| Formula | System | Functional | Remark | Result |
|---|---|---|---|---|
| (2×1)-reconstructed Si(100) surface with each dimer atom capped by a single Cl | etch step (*Si)2(*SiCl)SiCl + HCl(g) → (*Si)2SiCl2 + *SiHCl (HCl breaking the Si-Si dimer bond; doped with P; P in place of a subsurface Si, two bonds from the site), 1.18 nm² cell | rev-vdW-DF2//r2SCAN+rVV10 | r2SCAN+rVV10 missed its lab check on barriers; a state is metallic, and so sensitive to the k-mesh; for very heavy doping, and the dopant's effect is uncertain by about 0.1 eV | E_a (from the adsorbed state) 1.51 eV; energy of the transition state with respect to the infinitely separated reactants 1.37 eV; backward barrier 1.38 eV; overall activation energy (maximum energy increase from any state to any subsequent state) 1.51 eV |
| silanol-terminated SiO2(101) in the α-cristobalite structure, α_OH = 4.9 OH/nm² (single silanols only) | reaction O-Hf(C5H5)(NMe2)2* + NH3 → O-Hf(C5H5)(NH2)(NMe2)* + HNMe2 (co-reactant's ligand exchange; following O-H* + HfCp(NMe2)3 → O-Hf(C5H5)(NMe2)2* + HNMe2; the grafted Hf is bonded to one O of the surface), 1.63 nm² cell | RPBE//r2SCAN+rVV10 | r2SCAN+rVV10 missed its lab check on barriers; a higher saddle may lie on the way; a lower path may exist | E_a from the adsorbed state 1.61 eV; E_TS − E(separated reactants) 1.29 eV |
| NH2/NH-terminated amorphous Si3N4 (4.3 NH2/nm², 4.3 NH/nm²) | reaction N-H* + SiHCl3 → N-SiCl3* + H2, 1.16 nm² cell | optB88-vdW//r2SCAN+rVV10 | r2SCAN+rVV10 missed its lab check on barriers; includes a surface proton's move; its edge-sharing tetrahedra may be unusually reactive; one patch of a glass that a learned potential made; other bonds change too; the slab has a lower form | activation barrier relative to the adsorbed state 0.95 eV |
| β-phase Ga2O3(010) surface after hydroxylation, with areal densities of 5.8 nm⁻² for terminal OH and 5.8 nm⁻² for bridging OH | reaction O-H* + SnBr4 → O-SnBr3* + HBr (first ligand exchange), 1.37 nm² cell | ωB97M-V//r2SCAN+rVV10 | r2SCAN+rVV10 missed its lab check on barriers; a higher saddle may lie on the way; a lower path may exist | E_a from the adsorbed state 1.55 eV; E_TS − E(separated reactants) -0.08 eV; E_b,rev from an intermediate state 1.38 eV; overall energy barrier including desorption (largest rise from any state to a later one) 1.65 eV |
| 2×1-reconstructed Si0.5Ge0.5(100) surface, one H per dimer atom | etch step (*Ge)(*GeH)(*Si)SiH + Cl2(g) → (*Ge)(*Si)SiHCl + *GeHCl (Cl2 breaking the Si-Ge dimer bond), at a site where one Si atom starts bonded to H at 1.49, Si at 2.36, Ge at 2.40, Ge at 2.45 Å, 1.22 nm² cell | HSE06-D3(BJ)//r2SCAN+rVV10 with a ωB97M-V cluster correction | r2SCAN+rVV10 missed its lab check on barriers; a lower path may exist; one random arrangement of the alloy | E_a from the adsorbed state 0.76 eV; E_TS − E_separated reactants 0.61 eV; barrier height for the reverse reaction 3.97 eV; overall energy barrier (largest energy rise from any state to any later state) 0.76 eV |